According to HSE06 + SOC, the InxGa1−xSb (x = 0.3125)–InxAl1−xSb (x = 0.375) heterointerface (substrate: InAs(001)) has a CBM of In0.375Al0.625Sb relative to In0.3125Ga0.6875Sb of 0.517 eV, a VBM of In0.3125Ga0.6875Sb relative to In0.375Al0.625Sb of 0.265 eV, a theoretical band gap Eg of In0.3125Ga0.6875Sb of 0.362 eV and a theoretical band gap Eg of In0.375Al0.625Sb of 1.14 eV.

At the r2SCAN+rVV10 level, Pnma CaSc2O4(001) with a P42/nmc HgI2(001) overlayer shows a work of separation of 0.350 J m⁻², a shortest nearest-neighbor distance across the interface of 2.59 Å and an interface dipole potential of 0.0571 eV.

At the r2SCAN+rVV10 with HSE06 band edges level, a Pnma Sb2Se3(100)/F-43m InP(110) heterostructure shows a VBM of Sb2Se3 relative to InP of -0.672 eV and a CBM of Sb2Se3 relative to InP of -0.713 eV.

According to r2SCAN+rVV10 with HSE06 band edges, a R-3m NaYS2(10-11)/Pnma YCuS2(001) heterostructure, lattice match 2 has a VBM of NaYS2 relative to YCuS2 of -0.274 eV and a CBM of NaYS2 relative to YCuS2 of 0.256 eV.